DFT results

Compound & Case & Theory & Remark & O 1s core-electron binding energy (CEBE) from the adsorbate-free substrate's vacuum level on a scale anchored to one measured line [eV] & Oxygen 1s core-electron binding energy shift (ΔCEBE) from the same level in the substrate [eV] & Initial-state component of the O 1s binding energy shift with respect to the substrate line [eV] & Final-state (screening) contribution to the O 1s binding energy shift from the substrate line [eV] \\
\hline
amorphous SiO2 with 4.1 Si-CH3 per nm² & O atom (in a molecule with no bond to the surface; bonded to C; one of 6 alike) of intact adsorbed dicobalt hexacarbonyl tert-butylacetylene, coverage 0.69 per nm² & r²SCAN ΔSCF on r²SCAN+rVV10 geometries & its lab check passed, but had no case like this; one small patch, and a learned potential made the glass & 538.54 & 1.20 & 1.82 & -0.62 \\
amorphous HfO2 with 6.7 OH per nm² & surface O atom (bonded to Hf, and to Hf of the adsorbate; level with the adsorbate-free surface's top heavy atom) beside the adsorbed product of the step O-H* + Hf(NMe2)4 → O-Hf(NMe2)3* + HNMe2, coverage 0.84 per nm² & r²SCAN ΔSCF on r²SCAN+rVV10 geometries & its lab check passed, but had no case like this; one small patch, and a learned potential made the glass; the product may have lower forms & 534.47 & 0.12 & -0.08 & 0.20 \\
hydroxylated α-Al$_2$O$_3$(0001) (15.3 bridging OH/nm²) & O atom (in C5HF6O2, which has no bond to the surface; bonded to C; accepting an H bond from O; one of 2 alike) of reacted hexafluoroacetylacetone (enol) (split into C5HF6O2 (with no bond to the surface) and H (on O)), coverage 0.73 × 10¹⁴ cm⁻² & r²SCAN ΔSCF on r²SCAN+rVV10 geometries & its lab check passed, but had no case like this; other products may be lower & 535.84 & 1.60 & 1.54 & 0.06 \\